Calculated properties

| formula | space group | method | energy of formation [eV/atom] |
|---|---|---|---|
| CoHfLaSi | No. 11 | r2SCAN | -0.54 |
| AgGeF3 | R3m | r2SCAN | -1.87 |